SmTe (Fm-3m): theory against experiment

### Band gap
| source | value | notes |
|---|---|---|
| LDA | 0.00 eV | calculated |
| r2SCAN | 0.00 eV | calculated |
| measured | 0.63 eV | cubic, 4f-5d transition |
| measured | 0.65 eV | - |

### Lattice constant a
| source | value | notes |
|---|---|---|
| LDA | 6.269 Å | calculated |
| measured | 6.594 Å | cubic |
| measured | 6.595 Å | NaCl type |

### Density
| source | value | notes |
|---|---|---|
| LDA | 7.493 g/cm³ | calculated |
| PBE | 7.46 g/cm³ | calculated |
| measured | 6.4391 g/cm³ | NaCl type, powder, 300 K, X-ray diffraction |